pristine m-HfO2(-111), ordered monolayer of the carboxylic acid C12H22O2 (R-COOH → RCOO* + H*, R = undec-10-enyl, H* on a surface anion) by BEEF-vdW on rev-vdW-DF2 geometries (remark: not checked against measurements; a small difference, which magnifies errors) → differential reaction energy per molecule from 2.29 to 4.58 molecules/nm² (negative = favorable) -1.5 eV
methylated amorphous SiO2 (a model of SiOCH), with 2.8 Si-CH3 and 1.4 OH per nm², inhibitor layer of hexamethyldisilazane (bound by SiMe3(NHSiMe3) + H* → SiC3H9* + SiC3H11N), 1.45 nm² cell by HSE06-D3(BJ)//r²SCAN+rVV10 (remark: r2SCAN+rVV10 missed its lab check on layers' densities and losses; another form might fill its gaps; one patch of a glass that a learned potential made; the slab may have a lower form) → reaction energy per newly adsorbed molecule as the surface density rises from 0 to 0.7 molecules/nm² -0.89 eV, reaction energy per newly adsorbed molecule as the surface density rises from 0.7 to 1.4 molecules/nm² 0.41 eV
bare (111) face of copper, inhibitor layer of bis(dimethylamino)dimethylsilane (bound by SiMe2(NMe2)2 → SiC6H17N2* + ½ H2), 1.48 nm² cell by RPBE//r²SCAN+rVV10 (remark: r2SCAN+rVV10 missed its lab check on layers' densities and losses; the full layer is unfavourable at 200 °C and 100 Pa; this layer may not form) → reaction energy per newly adsorbed molecule as the surface density rises from 1.3 to 2 molecules/nm² 2.81 eV, reaction energy per newly adsorbed molecule as the surface density rises from 2 to 2.7 molecules/nm² 0.62 eV
bare (0001)-oriented α-Al2O3 substrate, ordered monolayer of the thiol C12H26S (R-SH → RS* + H*, R = dodecyl, H* on a surface anion) by r²SCAN+rVV10 on rev-vdW-DF2 geometries (remark: not checked against measurements; a small difference, which magnifies errors) → differential reaction energy per molecule from 2.56 to 3.41 molecules/nm² (negative = favorable) -2.5 eV, differential reaction energy per molecule from 3.41 to 5.11 molecules/nm² (negative = favorable) -2.4 eV
bare W(110), inhibitor layer of isopropanol (bound by iPrOH → C3H7O* + ½ H2), 1.48 nm² cell by RPBE//r²SCAN+rVV10 (remark: r2SCAN+rVV10 missed its lab check on layers' densities and losses) → reaction energy per newly adsorbed molecule as the surface density rises from 0 to 0.7 molecules/nm² -0.70 eV, reaction energy per newly adsorbed molecule as the surface density rises from 0.7 to 1.3 molecules/nm² -0.69 eV, reaction energy per newly adsorbed molecule as the surface density rises from 1.3 to 2 molecules/nm² -0.63 eV, reaction energy per newly adsorbed molecule as the surface density rises from 2 to 2.7 molecules/nm² -0.47 eV, reaction energy per newly adsorbed molecule as the surface density rises from 2.7 to 3.4 molecules/nm² -0.13 eV, reaction energy per newly adsorbed molecule as the surface density rises from 3.4 to 4 molecules/nm² 0.63 eV